Formula; Symmetry; Theory; Bulk modulus [GPa]
Mn₃MoSe₄; P4̄3m; MACE-MPA-0 (machine-learned potential); 18